Within RPBE, the (103) surface of TcYN₂ [Pnma, orthorhombic] (remark: on (103), next to Tc) is found to have a RPBE energy barrier for dissociative chemisorption of CH₄(g) of 0.60 eV, a transition-state energy E_TS for dissociative adsorption of CH₄ with the RPBE functional of 0.60 eV and a RPBE energy of CH₄ fragments coadsorbed on neighboring sites of -0.17 eV.

Within RPBE, the (0001) surface of In₁₃Zn₂Ag₃Ni₆ [P3m1, trigonal] (remark: on the first side of (0001), C next to In, H to Ag and In) is found to have a RPBE energy barrier for dissociative chemisorption of CH₄(g) of 2.23 eV and a transition-state energy E_TS for dissociative adsorption of CH₄ with the RPBE functional of 2.23 eV.